triclinic Sb₅P₆O₂₄ in P1, #1; r2SCAN meta-GGA; shortest P–O bond length: 1.51 Å; shortest Sb–O bond length: 1.94 Å
cubic Rb₃AsS₄ in I4̄3m, #217; r2SCAN+rVV10 shifted to the HSE06 gap; direct absorption edge (α = 10 μm⁻¹): 4.00 eV; linear absorption coefficient (direct transitions, 589 nm): 0.00 per μm; limiting efficiency of a 0.5-micrometre-thick solar cell based on the direct absorption spectrum: 0.4 %
triclinic SnLi₂KF₈ in P1̄, #2; r2SCAN meta-GGA; valence-band effective DOS at 300 K: 1.1e+21 cm⁻³; energy separation to the next valence band of the same spin: 0.22 eV; energy distance to the opposite-spin VBM: 0.35 eV
V2CSb in P63/mmc; r2SCAN meta-GGA; E_f: -0.35 eV atom⁻¹
tetragonal Zn₁₁La in I4₁/amd, #141; r2SCAN meta-GGA; average Bader volume per La atom: 22.4 Å3; average Bader volume per Zn atom: 15.1 Å3
orthorhombic Mn₃K₂Se₄ in Ibam, #72; r2SCAN+rVV10; mean Bader effective charge QB of K: 0.83 e; mean Bader effective charge QB of Mn: 1.02 e; mean Bader effective charge QB of Se: -1.18 e
hexagonal AgCsTe in P6̄m2, #187; r2SCAN+rVV10; shortest Ag–Te bond length: 2.77 Å; shortest Cs–Ag bond length: 3.91 Å
YCoCuSi2 in I-4m2; r2SCAN meta-GGA; electric field gradient Vzz at Y: 0.36 ×10²¹ V/m²; ηQ(Y): 0.00; electric field gradient Vzz at Co: -3.84 ×10²¹ V/m²; ηQ(Co): 0.00; Co quadrupolar coupling magnitude: 39.0 MHz; highest Co NQR frequency: 8.36 MHz
tetragonal Al₉Cu₂Ca in I4₁/amd, #141; r2SCAN meta-GGA; Fermi-level density of states: 0.39 per eV per atom
triclinic C₁₀H₂₄CoN₂O₁₆S₂ in P1̄, #2; HSE06 hybrid DFT; maximum absolute local magnetic moment on Co (atomic-sphere integration): 2.63 μ_B
rhombohedral Ir₃Zr₂Si in R3̄m, #166; r2SCAN meta-GGA; density of states at the Fermi level with spin-orbit coupling: 0.50 per eV per atom; cohesive energy per atom with spin-orbit coupling (SOC): 6.82 eV atom⁻¹
Ti4InGaN2 in P-6m2; r2SCAN meta-GGA; small-sphere absorption in water over the 400–700 nm range: 14 μm²/μm³; small-sphere absorption in water over the 700–1350 nm range: 5.1 μm²/μm³
tetragonal GaFe₄ in I4/m, #87; r2SCAN meta-GGA; bare conduction-electron plasma energy Ep: 6.27 eV; energy of the lowest-lying plasmon: 18.50 eV; localised surface plasmon Q factor (−ε1/ε2) for 633 nm light: 0.17; solar absorptance at zero transmittance: 36 %; luminous transmittance of a 10 nm thick film: 26 %; spectral width of the hyperbolic regime: 0.00 eV
triclinic C₂₀H₂₀F₆PS₁₂ in P1, #1; r2SCAN+rVV10; N_2p(EF) of C in states/(eV·C atom): 0.10; N_1s(EF) of H in states/(eV·H atom): 0.001; N_3p(EF) of P in states/(eV·P atom): 0.00; N_3p(EF) of S in states/(eV·S atom): 0.31; N_2p(EF) of F in states/(eV·F atom): 0.00
Mg3TaIr4 in P4/mmm; r2SCAN meta-GGA; average Bader volume per Mg atom: 4.8 Å3; average Bader volume per Ta atom: 12.0 Å3; average Bader volume per Ir atom: 23.4 Å3
rhombohedral Zr₂NaAsTe₂ in R3̄m, #166; r2SCAN+rVV10; N_4d(EF) of Zr in states/(eV·Zr atom): 0.65; N_4s(EF) of As in states/(eV·As atom): 0.001; N_4p(EF) of As in states/(eV·As atom): 0.083; N_5s(EF) of Te in states/(eV·Te atom): 0.003; N_5p(EF) of Te in states/(eV·Te atom): 0.17